Calculated properties

Formula & Symmetry & Case & Method & Result \\
\hline
A15 V₃Al & - & - & HSE06 hybrid DFT & mean density of states in a window of roughly ±0.4 eV centred on EF 1.142 states/eV per atom \\
Nb₂Te & P4/nmm & point defect Hᵢ×, supercell of 24 atoms & r²SCAN+D3(BJ) & mean density of states in a window of roughly ±0.4 eV centred on EF 0.610 states/eV per atom \\
LaSc₂Rh₉ & C2/m & point defect Ni_Rh (12-fold site), substitution level 1/27 & HSE12 & mean density of states in a window of roughly ±0.4 eV centred on EF 0.549 states/eV per atom \\
Pd₃PtCd₂ & P4/mmm & - & DFT (PBEsol) & mean density of states in a window of roughly ±0.4 eV centred on EF 0.765 states/eV per atom; arithmetic mean of the Voigt and Reuss shear moduli 56.74 GPa; isotropic Young's modulus in the Voigt–Reuss–Hill (VRH) scheme 152.9 GPa; C11 231.6 GPa; C12 110.2 GPa; C13 153.4 GPa \\
CaMo2O4 & Cmcm & neutral O interstitial, 42-atom cell & HSE06 hybrid DFT & mean density of states in a window of roughly ±0.4 eV centred on EF 0.145 states/eV per atom \\
Hf2TaSe3Te3 & Cm & neutral Te vacancy (next to 2 Hf and 1 Ta), 27-atom cell & optB88-vdW & mean density of states in a window of roughly ±0.4 eV centred on EF 0.473 states/eV per atom \\
fluorite-type CoSi₂ & - & point defect Sb_Co, substitution level 1/8 & r²SCAN+rVV10 & mean density of states in a window of roughly ±0.4 eV centred on EF 0.204 states/eV per atom \\
Hf4ZnGa & P4/mcc & Cd substituting for Ga, 1 in 4 & DFT (PBEsol) & mean density of states in a window of roughly ±0.4 eV centred on EF 0.972 states/eV per atom \\